Computed values

crystal, case, theory, remark, total spin magnetization in charge state -1 [μB], "closest-neighbor bond length of the Zn atom, to O, charge state -1 [Å]", "net atomic charge on the Zn atom from IAO population analysis, charge state -1 [e]", "largest local magnetic moment by Hirshfeld analysis, on O, charge state -1 [μB]"
near-interface Zn_Hf in an a-HfO2/a-InGa3Zn2O8 stack, "layer: amorphous HfO2, distance from interface 2: 1.3 Å, bonded atoms: 6 O", DFT-HSE06, one site in one model, 1, 1.990, 1.53, 0.70